Simulation summary

1. WNiP2 (space group P63/mmc), r2SCAN structure: LAK ballistic conductance per area (across the (0001) plane) 0.327 ×10¹⁵ S/m², ballistic conductance per area (across the (10-10) plane) 0.316 ×10¹⁵ S/m², ballistic conductance per area (across the (11-20) plane) 0.311 ×10¹⁵ S/m², ballistic conductance per area (across the (10-11) plane) 0.320 ×10¹⁵ S/m²
2. cyclo-CCCH2CCCHCHCH adsorption structure on IrAl(110) with Al/Ir surface termination: rev-vdW-DF2 net Bader charge on the adsorbate -1.91 e, work function change on adsorption (one adsorbate per 1.02 nm²) -0.85 eV, highest harmonic wavenumber of the adsorbate 3068 cm-1
3. N substituting for O in an orthorhombic Hf0.5Zr0.5O2 stack between TiN(111) electrodes with 5.6 nm⁻² excess O, mixed Hf/Ti site (2 Hf, 3 Ti), 1.5 Å from the electrode's outermost plane at interface 1, 6.3×10¹³ cm⁻²: LAK (remark: one site in one model) number of Bader electrons that the electrode gains from the defect -0.41, Bader charge of the N atom -1.90 e
4. aqueous complexation of [Zr(OH)2(H2O)6]²⁺ by C2H5NO2 yielding [Zr(C2H5NO2)(OH)2(H2O)4]²⁺ + 2 H2O, ligand, in any protonation state: glycinate: ωB97M-V/C-PCM//B3LYP-D4 with no outer waters (remark: not checked against measurements, and ωB97M-V/SMD's mean absolute error on binding constants is 8.1 log units) log10 of the equilibrium constant at 25 °C 11.1